{"formula": "CH3C(CH2)CH3 on N-terminated ε-TaN(10-11)", "xc": "rev-vdW-DF2", "remark": "this method missed its lab check on binding energies", "adsorption free energy in the harmonic approximation at 200 °C and 10 Pa [eV]": -0.57, "adsorption free energy in the harmonic approximation at 300 °C and 10 Pa [eV]": -0.28, "adsorption free energy in the harmonic approximation at 400 °C and 10 Pa [eV]": 0.00}
{"formula": "one Pt atom on free-standing monolayer 1H-MoS2 with one S vacancy in the upper face", "case": "where it lands from above, in a periodic sheet of 80 atoms", "xc": "HSE06+rVV10 on r2SCAN+rVV10 geometries", "HOMO energy referenced to vacuum at the atom-bearing face [eV]": -6.31, "E_LUMO vs. vacuum level on the side with the atom [eV]": -4.29}
{"formula": "CH3CHCH2 on Mo(111)", "xc": "rev-vdW-DF2", "remark": "this method missed its lab check", "binding energy to the surface (negative if bound) [eV]": -1.52, "energy of formation from CH4(g) and H2(g) [eV]": 1.31}
{"formula": "monoclinic HfZrO4", "sg": "Pc", "case": "Al_{Zr}–H_{i}, polar orthorhombic phase, Hf and Zr in alternate (001) planes, charge -2", "xc": "r2SCAN", "remark": "such values missed their lab check", "initial-state chemical shift of the oxygen 1s binding energy, referenced to the perfect lattice, for the atom with the higher value of 2 distinct kinds lying 3.1 Å from the centre of the defect [eV]": -0.25, "initial-state chemical shift of the O 1s binding energy with respect to the defect-free host, averaged over 2 atoms located 3.3 Å from the center of the defect [eV]": -0.34, "initial-state ΔBE(O 1s) vs. defect-free crystal (single atom at r = 3.4 Å from defect center) [eV]": -0.36, "initial-state ΔBE(O 1s) vs. defect-free crystal (single atom at r = 3.6 Å from defect center) [eV]": -0.20, "initial-state ΔBE(O 1s) vs. defect-free crystal (single atom at r = 3.8 Å from defect center) [eV]": -0.04, "initial-state ΔBE(O 1s) vs. defect-free crystal (single atom at r = 5.0 Å from defect center) [eV]": -0.65}
{"formula": "the reaction SiClF2* → SiF2* + Cl* on Si-terminated C54-TiSi2(111)", "xc": "RPBE//rev-vdW-DF2", "remark": "the saddle has no imaginary mode on a rigid slab", "barrier height from the adsorbed reactant to the transition state [eV]": 0.23}
{"formula": "initially bare amorphous Al2O3, after adsorbing 9.9 HCl per nm²", "case": "removal of one surface atom as AlCl3(g), 1.11 nm² cell", "xc": "HSE06//r2SCAN+rVV10", "remark": "not checked against measurements; a rebuilt layer, which a real surface needn't reach; an upper bound; one patch of a glass that a learned potential made", "removal energy at the easiest site found, with any ligands taken from the surface [eV]": 1.53}
{"formula": "NH2 on an initially clean (100) surface of Si0.5Ge0.5 with tilted (buckled) dimers in a p(2×2) arrangement", "case": "coverage 0.82 per nm², intact", "xc": "RPBE-D3//r2SCAN+rVV10", "remark": "the same calculation in r2SCAN+rVV10 missed its lab check; one random arrangement of the alloy", "ΔE_ads (negative means binding) [eV]": -3.18}
{"formula": "NbP", "sg": "I41md", "case": "free-standing 0.49 nm diameter [100] nanowire, 4 atoms per repeat, as Nb2P2, 300 K, current along the wire", "xc": "r2SCAN", "remark": "not checked against measurements; gapped, so only thermal carriers conduct and the value is very unsure", "ballistic conductance Gb [G₀]": 0.0073, "area-specific ballistic conductance G_bal/A [×10¹⁵ S/m²]": 0.0029, "ballistic conductance per unit area relative to bulk": 0.0484, "σ/σ_bulk (same constant τ)": 0.0131}